Calculated properties

amorphous SiO2 with 4.1 OH/nm², reaction [C8H17O3P]H* + Hf(NMe2)4 → [C8H17O3P]Hf(NMe2)3* + HNMe2 (Hf(NMe2)4 = tetrakis(dimethylamido)hafnium) at a full inhibitor layer of octylphosphonic acid (bound by OctPO3H2 + OH* → PC8H18O3* + H2O; 4.1 per nm²), less one molecule per cell,, supercell area 1.45 nm², p_gas = 10 Pa by transition-state theory on optB88-vdW//r²SCAN+rVV10 (remark: not checked against measurements; one patch of a glass that a learned potential made; the reference layer relaxed to a lower form; the separated products may be too high; the slab has a lower form; with estimated vibrations) → Arrhenius activation energy of desorption of the gaseous product (250 °C) 0.67 eV, log10 of the rate constant of desorption of the gaseous product in s⁻¹ (250 °C) 8.0
amorphous Si3N4 with 4.3 NH2 and 4.3 NH per nm², reaction NH2* + ethanedithiol → C2H5S2* + NH3 (ethanedithiol = 1,2-ethanedithiol), 1.16 nm² cell, gas at 10 Pa by transition-state theory on rev-vdW-DF2//r²SCAN+rVV10 (remark: not checked against measurements; its edge-sharing tetrahedra may be unusually reactive; one patch of a glass that a learned potential made; the slab has a lower form) → Arrhenius activation energy of desorption of the gaseous product (250 °C) 0.38 eV, log10 of the rate constant of desorption of the gaseous product in s⁻¹ (250 °C) 11.1
chlorinated (-111) face of monoclinic-phase HfO2 with 2.3 singly coordinated and 6.9 bridging Cl ligands per nm², reaction Cl* + Hf(MeCp)2Me(OMe) → Me* + Hf(MeCp)2Cl(OMe) (Hf(MeCp)2Me(OMe) = methoxo(methyl)bis(methylcyclopentadienyl)hafnium), supercell area 1.31 nm², p_gas = 10 Pa by transition-state theory on optB88-vdW//r²SCAN+rVV10 (remark: not checked against measurements; includes the strain of a crowded layer) → Arrhenius activation energy of desorption of the gaseous product (250 °C) 0.72 eV, log10 of the rate constant of desorption of the gaseous product in s⁻¹ (250 °C) 11.0
native oxide of Co metal (wurtzite CoO(0001) model, 5.7 bridging OH groups per nm²), reaction [C4H9O3P]H* + Hf(NMe2)4 → [C4H9O3P]Hf(NMe2)3* + HNMe2 (Hf(NMe2)4 = tetrakis(dimethylamido)hafnium) at a full inhibitor layer of butylphosphonic acid (bound by BuPO3H2 → PC4H10O3* + H*; 2.8 per nm²), supercell area 1.40 nm², p_gas = 10 Pa by transition-state theory on optB88-vdW//r²SCAN+rVV10 (remark: not checked against measurements; a chelated product may be lower; a surface atom is drawn up, over an unknown barrier; an upper limit; this method nearly closes the oxide's gap; with estimated vibrations) → Arrhenius activation energy of desorption of the gaseous product (250 °C) 0.73 eV, log10 of the rate constant of desorption of the gaseous product in s⁻¹ (250 °C) 9.8
bare TiN(100), reaction CHO2* + H2 → HCOOH + H* at a full inhibitor layer of HCOOH (bound by HCOOH → CHO2* + ½ H2; 5.6 per nm²), 1.78 nm² cell, gas at 10 Pa by transition-state theory on rev-vdW-DF2//r²SCAN+rVV10 (remark: r2SCAN+rVV10 missed its lab check on layers' densities and losses) → Arrhenius activation energy of desorption of the gaseous product (250 °C) 0.94 eV, log10 of the rate constant of desorption of the gaseous product in s⁻¹ (250 °C) 8.0
clean Cu(111), reaction C4H9S* + H2 → Et2S + H* at a full inhibitor layer of diethyl sulfide (bound by Et2S → C4H9S* + ½ H2; 2.7 per nm²), supercell area 1.48 nm², p_gas = 10 Pa by transition-state theory on optB88-vdW//r²SCAN+rVV10 (remark: r2SCAN+rVV10 missed its lab check on layers' densities and losses; other bonds change too) → Arrhenius activation energy of desorption of the gaseous product (250 °C) 0.81 eV, log10 of the rate constant of desorption of the gaseous product in s⁻¹ (250 °C) 9.9
disordered RuO2 layer on Ru(0001), with 3.8 OH per nm² (a model of ruthenium's native oxide), reaction Ru(EtCp)2 → C14H17Ru* + H* (by C-H scission, and then H2O leaves to the gas; Ru(EtCp)2 = bis(ethylcyclopentadienyl)ruthenium) at a full inhibitor layer of pyridine (bound by pyridine → pyridine*; 1.9 per nm²), less one molecule per cell,, supercell area 1.57 nm², p_gas = 10 Pa by transition-state theory on optB88-vdW//r²SCAN+rVV10 (remark: not checked against measurements; its electronic state is in doubt; one patch of a glass that a learned potential made; with estimated vibrations) → Arrhenius activation energy of desorption of the gaseous product (250 °C) 0.76 eV, log10 of the rate constant of desorption of the gaseous product in s⁻¹ (250 °C) 6.0
clean Pt(111), reaction C2H3O2* + H2O → AcOH + OH* at a full inhibitor layer of acetic acid (bound by AcOH → C2H3O2* + ½ H2; 7.2 per nm²), supercell area 1.67 nm², p_gas = 10 Pa by transition-state theory on optB88-vdW//r²SCAN+rVV10 (remark: r2SCAN+rVV10 missed its lab check on layers' densities and losses) → Arrhenius activation energy of desorption of the gaseous product (250 °C) 1.12 eV, log10 of the rate constant of desorption of the gaseous product in s⁻¹ (250 °C) 6.1
clean W(110), reaction [C2H6N]* + WF6 → F* + [C2H6N]WF5 at a full inhibitor layer of bis(dimethylamino)dimethylsilane (bound by SiMe2(NMe2)2 → SiC4H12N* + C2H6N*; 1.3 per nm²), supercell area 1.48 nm², p_gas = 10 Pa by transition-state theory on rev-vdW-DF2//r²SCAN+rVV10 (remark: not checked against measurements; other bonds change too; with estimated vibrations) → Arrhenius activation energy of desorption of the gaseous product (400 °C) 0.89 eV, log10 of the rate constant of desorption of the gaseous product in s⁻¹ (400 °C) 12.9
amorphous Al2O3 with 7.2 OH/nm², reaction O-H* + MoO2(acac)2 → O-MoO2(acac)* + Hacac (MoO2(acac)2 = bis(acetylacetonato)dioxomolybdenum) at a full inhibitor layer of bis(dimethylamino)dimethylsilane (bound by SiMe2(NMe2)2 + H* → SiC4H12N* + C2H7N; 1.8 per nm²), supercell area 1.11 nm², p_gas = 10 Pa by transition-state theory on optB88-vdW//r²SCAN+rVV10 (remark: not checked against measurements; one patch of a glass that a learned potential made; the slab has a lower form; with estimated vibrations) → Arrhenius activation energy of desorption of the gaseous product (250 °C) 0.68 eV, log10 of the rate constant of desorption of the gaseous product in s⁻¹ (250 °C) 11.4
clean Ru(0001), reaction [C2H3O2]* + Ru(acac)2(CO)2 → [C2H3O2]Ru(acac)2(CO)* + CO (Ru(acac)2(CO)2 = bis(acetylacetonato)dicarbonylruthenium) at a full inhibitor layer of acetic acid (bound by AcOH → C2H3O2* + ½ H2; 7.6 per nm²), less one molecule per cell,, supercell area 1.57 nm², p_gas = 10 Pa by transition-state theory on optB88-vdW//r²SCAN+rVV10 (remark: not checked against measurements; the separated products may be too high; with estimated vibrations) → Arrhenius activation energy of desorption of the gaseous product (250 °C) 0.36 eV, log10 of the rate constant of desorption of the gaseous product in s⁻¹ (250 °C) 12.0
hydroxylated monoclinic ZrO2(-111), with 4.5 bridging OH per nm², carrying the product of O-H* + Ru(cymene)(chd) → O-Ru(cymene)(chd·H)*, reaction Ru(cymene)(chd·H)* + H2 → RuH(cymene)* + chd·H2, supercell area 1.33 nm², p_gas = 10 Pa by transition-state theory on HSE06-D3(BJ)//r²SCAN+rVV10 (remark: not checked against measurements) → Arrhenius activation energy of desorption of the gaseous product (250 °C) 0.99 eV, log10 of the rate constant of desorption of the gaseous product in s⁻¹ (250 °C) 8.6